crystal	space group	system	theory	remark	surface energy σ [J/m^2]
RuIr3 intermetallic	R-3m, No. 166	(11-20) surface plane, slab thickness = 5.4 Å	TM	doubtful: it includes the strain energy of another functional's geometry	3.68
ordered WSi1.5Ge0.5(010) slab	Amm2, No. 38	slab thickness = 9.1 Å	MACE-MPA-0 (machine-learned potential)	-	1.73
Fe6PtPdNi2	P4mm	(110) surface, 5.6 Å film	GGA-PBEsol	-	2.43
LaYAgZn	P4mm	(110) surface, 10.2 Å film	GGA-PBEsol	-	1.03
Mg6AuZn intermetallic	I4/mmm, No. 139	(100) surface plane, slab thickness = 9.1 Å	vdW-DF-C09	doubtful: it includes the strain energy of another functional's geometry	1.06
VLiSi2O6 clinopyroxene(001) slab	C2/c, No. 15	slab thickness = 9.9 Å	CHGNet 0.3.0 (machine-learned potential)	-	0.80
Mn2CoNi	I-4m2	(100) surface, 5.2 Å film	MEAM (force field)	-	1.84
Ir2Cu3Al3 intermetallic	P3m1, No. 156	(11-20) surface plane, slab thickness = 4.2 Å	GGA-PBEsol	-	1.74
tantalum vanadium silicide TaVSi	Pnma, No. 62	(001) surface plane, slab thickness = 11.8 Å	HSE06 hybrid DFT	doubtful: it includes the strain energy of another functional's geometry	3.17
gold aluminum sulfide AuAlS2	P2/c, No. 13	(110) surface plane, slab thickness = 9.4 Å	optPBE-vdW	doubtful: it includes the strain energy of another functional's geometry	0.73
vanadium tantalum oxide VTaO4	P21/c, No. 14	(001) surface plane, slab thickness = 10.0 Å	r2SCAN+D3(BJ)	doubtful: it includes the strain energy of another functional's geometry	1.70
calcium lanthanum zirconium oxide CaLa2ZrO6	R-3, No. 148	(10-10) surface plane, slab thickness = 5.2 Å	r2SCAN meta-GGA	-	1.16
Sr4Mg3 intermetallic	I4/mmm, No. 139	(110) surface plane, slab thickness = 8.6 Å	r2SCAN meta-GGA	-	0.43
cesium rubidium platinum carbide CsRbPtC2	P3m1, No. 156	(11-20) surface plane, slab thickness = 11.0 Å	HSE06 hybrid DFT	-	0.26
manganese aluminum germanide MnAlGe	Pnma, No. 62	(100) surface plane, slab thickness = 12.4 Å	mBEEF	doubtful: it includes the strain energy of another functional's geometry	1.94
La2BiS	R-3m	(11-20) surface, 10.9 Å film	GGA-PBEsol	-	0.92